{"compound": "AgMnF6", "space_group": "P-1", "method": "r²SCAN+rVV10", "ΔE_f [eV per atom]": -2.19}